First-principles data

Calculations on ordered Ta0.5Nb0.5O2 (R3m) with rVV10 yield an atomic volume of 12.6 Å³/atom.

With LDA, we obtain for zirconium cobalt arsenide (Zr2CoAs2) (P63/mmc) an atomic volume of 16.6 Å³/atom.